Simulation summary

Crystal, Symmetry, Method, Electron effective mass m* [m₀]
CmBr₂, P6₃/mmc, r2SCAN+rVV10, 2.80
Li₂BiPuO₆, R3̄, DFT-r2SCAN, 2.30
Na₃RuO₅, P3₁21, DFT-r2SCAN, 38.00
Li₃(NH)(NH₂), Pm, DFT-r2SCAN, 0.51
Cu₂GaAlS₄, I4̄2m, DFT-r2SCAN, 0.26
MgCdS2, P-4m2, DFT-r2SCAN, 0.25
NaPbErCl6, P-31c, r2SCAN+rVV10, 1.30
ZnNiPuO₆, C2/c, r2SCAN+U, 11.00